First-principles data

## Pb2Ti4C3 (#166)
r2SCAN meta-GGA results
volumetric mass density: 7.84 g/cm^3
signed distance to the hull of all other phases (positive above): 71 meV per atom
atomisation energy per atom: 5.94 eV/atom
Fermi-level density of states: 0.44 per eV per atom

## Al19Ti3Zr2Sc4 (#47)
r2SCAN meta-GGA results
volumetric mass density: 3.53 g/cm^3
signed distance to the hull of all other phases (positive above): 57 meV per atom
atomisation energy per atom: 4.39 eV/atom
Fermi-level density of states: 0.43 per eV per atom